formula; symmetry; system; theory; remark; result; experimental value
PdNiSn₂ intermetallic; P3̄m1; (101̄0)-oriented surface, slab thickness = 6.9 Å; DFT-PBEsol; -; theoretical band gap E_g 0.0 eV; -
In₃Ga₃SeTe₅; Cm; freestanding sheet, 1-layer; mBEEF; -; theoretical band gap E_g 1.7 eV; -
UCuGa intermetallic; P6₃/mmc; (101̄0)-oriented surface, slab thickness = 7.9 Å; DFT-PBEsol; -; E_vac − E_F 4.6 eV; -
Ti2WRu; P4/mmm; (110) surface, 8.7 Å film; MS0; -; E_vac − E_F 4.6 eV; -
MgLa2GeO6; R-3; Hf substituting for Mg, 1 in 4; DFT-HSE06; doubtful: it includes the strain energy of another functional's geometry; substitution energy 3.4 eV; -
magnesium copper oxide Mg₄CuO₅; I4/m; -; DFT-r2SCAN; -; mean atomic volume 9 Å^3/atom; -
tin germanide SnGe; P1̄; neutral tin vacancy (site 2 of 3), Ge-rich case, periodic cell with 24 atoms; DFT-r2SCAN; -; E_f 2.2 eV; -
Pt₄Cu₃Sn intermetallic; I4/mmm; -; DFT-PBEsol; -; mean atomic volume 14 Å^3/atom; -
Ba2PtCu; R3m; K substituting for Ba (site 1 of 2), 1 in 14; DFT-r2SCAN; -; substitution energy 0.9 eV; -
tin cadmium selenide SnCdSe₂; P4/mmm; (110)-oriented surface, slab thickness = 8.7 Å; MACE-MPA-0 (machine-learned potential); -; surface energy γ 0.2 J/m2; -
Cs3NaPb4; P21/m; Sb substituting for Pb (5-fold site), 1 in 16; r²SCAN+rVV10; doubtful; substitution energy -0.1 eV; -
(100) InGaPSb surface; Pmm2; slab thickness = 18.9 Å; DFT-PBEsol; -; conduction band minimum below the vacuum level 4.3 eV; -
palladium indium antimonide Pd₃In₂Sb; Cmcm; (100)-oriented surface, slab thickness = 12.2 Å; DFT-HSE06; doubtful: it includes the strain energy of another functional's geometry; surface energy γ 1.0 J/m2; -
Hf₄PdCu intermetallic; P4/mmm; -; DFT-PBEsol; without LO-TO splitting; ω_max(Γ) 166 cm-1; -
NdSeF; P4/nmm; (100) surface, 4.0 Å film; TM; -; maximum local spin moment 2.848 Bohr magnetons; -
NiAu₄Ag intermetallic; P4/mmm; neutral gold vacancy (next to 4 Ag and 8 Au), periodic cell with 24 atoms; r²SCAN+rVV10; -; electronic density of states near the Fermi level (within about 0.4 eV) 0.702 states/eV per atom; -
Ru₃RhAl₄ intermetallic; P4/mmm; (110)-oriented surface, slab thickness = 8.4 Å; DFT-r2SCAN; -; surface energy γ 2.4 J/m2; -
tantalum niobium tungsten carbide Ta₂NbWC₄; P4mm; -; DFT-r2SCAN; -; theoretical band gap E_g 0.0 eV; -
CoCuAl₅ intermetallic; R3m; (112̄0)-oriented surface, slab thickness = 7.0 Å; vdW-DF-C09; -; magnetic moment per atom 0.1 μ_B/atom; -
lithium calcium gallium fluoride LiCaGaF₆; P312; (112̄0)-oriented surface, slab thickness = 10.2 Å; DFT-HSE06; -; surface energy γ 0.6 J/m2; -
Y₄C₂Te; P2₁/m; iodine incorporated on the tellurium sublattice, 1 out of 4; DFT-r2SCAN; -; "lattice parameter along the a axis 3.805 angstrom; b-axis lattice constant 12.87 angstrom; length of lattice vector c 6.500 angstrom; average distance from the dopant site to its 8 nearest neighbors 3.269 angstrom; change in average atomic volume 0.455 %"; -
InAlAsSb; P3m1; Pb substituting for In (next to 1 As and 3 Sb), 1 in 8; r²SCAN+rVV10; -; substitution energy 1.3 eV; -
TiPdNiGa intermetallic; F4̄3m; (110)-oriented surface, slab thickness = 8.5 Å; DFT-r2SCAN; -; "mean nearest-neighbor separation 2.520 angstrom; film thickness measured between the outermost atomic centers 6.436 angstrom; shortest interatomic distance 2.429 angstrom"; -
galena (PbS); Fm-3m; I substituting for S, 1 in 16; rSCAN; -; "theoretical widest DOS gap near the Fermi level E_F 0.594 eV; theoretical E_gap (HOMO-LUMO) 0.000 eV"; undoped PbS (NaCl type, Fm-3m): band gap = 0.42 eV (300 K, direct)